Calculated properties

Within r²SCAN, Ca1 O8 P2 Sr2 [#166] (remark: has imaginary modes; without LO-TO splitting) is found to have a highest phonon wavenumber at q = 0 (without LO–TO splitting) of 1108 cm-1.